r²SCAN+rVV10 predicts that a surface Hf atom (bonded to 7 O and H; 2.0 Å below the adsorbate-free surface's top heavy atom) beside intact adsorbed trisilylamine on monoclinic HfO2(-111) hydroxylated to 2.3 bridged and 2.3 terminal OH groups/nm² (surface coverage 0.76 nm⁻²) has a shortest Hf–O bond length of 2.03 angstrom, a length of the longest hafnium–oxygen bond of 2.27 angstrom and a hafnium–hydrogen bond length of 2.09 angstrom.